{"formula": "Li2HoYTe4 (lithium holmium yttrium telluride)", "sg": "P2/m", "xc": "HSE", "remark": "4f levels left out", "theoretical minimum direct energy gap [eV]": 1.03, "theoretical band gap including spin-orbit coupling [eV]": 0.76}
{"formula": "bismuth ferrite", "sg": "Pcca", "xc": "r²SCAN+U", "theoretical minimum direct energy gap [eV]": 2.66}
{"formula": "Ni5OF8", "sg": "P-1", "xc": "r²SCANh", "theoretical minimum direct energy gap [eV]": 3.69, "density [g/cc]": 4.98, "energy above the convex hull of competing phases [meV per atom]": 61}
{"formula": "NaMo3Se3 (sodium molybdenum selenide)", "sg": "P6_3/m", "xc": "HSE", "theoretical minimum direct energy gap [eV]": 0.47}
{"formula": "cadmium germanium nitride", "sg": "I-42d", "xc": "HSEsol", "theoretical minimum direct energy gap [eV]": 2.12, "density [g/cc]": 6.97, "energy above the convex hull of competing phases [meV per atom]": 40}
{"formula": "TiGeO4", "sg": "Cmmm", "xc": "r²SCAN", "theoretical minimum direct energy gap [eV]": 1.69}
{"formula": "Li2ScHfN3 (lithium scandium hafnium nitride)", "sg": "R3m", "xc": "r²SCANh", "theoretical minimum direct energy gap [eV]": 3.23, "theoretical band gap including spin-orbit coupling [eV]": 2.41, "density [g/cc]": 6.42, "energy above the convex hull of competing phases [meV per atom]": 25}
{"formula": "BaThAlAs3 (barium thorium aluminum arsenide)", "sg": "Pnma", "xc": "r²SCANh", "theoretical minimum direct energy gap [eV]": 1.19, "density [g/cc]": 5.92, "energy above the convex hull of competing phases [meV per atom]": 6}